compound	symmetry	functional	lattice parameter a [angstrom]	lattice parameter c [angstrom]	theoretical density [g cm⁻³]	⟨d_NN⟩ [angstrom]	minimum first-shell coordination distance d_min of Mg [angstrom]	maximum first-shell Mg–neighbour separation r_max [angstrom]
MgZnO2	P-4m2	GGA-PBEsol	3.248	4.481	4.274	1.970	1.967	1.967